When In2CdSc3La3Mg3 in Imm2 is calculated with optB86b-vdW, the density of states within about 0.4 eV of the Fermi level is 0.934 states/eV per atom.

When Pt10SiGe in P-1 is calculated with DFT-PBEsol (remark: doubtful: it relaxed to a cell whose proportions differ from the given one's by over 8%), the density of states within about 0.4 eV of the Fermi level is 0.801 states/eV per atom, the shear modulus (Hill average) is 41.22 GPa, the Young's modulus (Hill average) is 117.0 GPa, the highest zone-centre vibration of the computed cell is 376.9 cm⁻¹, the energy of mixing from Pt5Ge and Pt5Si in the C2/m structure is 1.244 meV/atom and the Poisson's ratio (Hill average) is 0.418.

When Nb2Ti6CN in Fm-3m is calculated with AM05, the density of states within about 0.4 eV of the Fermi level is 0.821 states/eV per atom.

We ran r²SCAN+D3(BJ) on V3Ta2TiN6 in P3m1 (on the lattice of TiTa2Nb3N6) and found that its density of states within about 0.4 eV of the Fermi level is 0.226 states/eV per atom, its spin polarisation near the Fermi level is -27.09 % and its largest spin moment on one atom is 0.569 μB.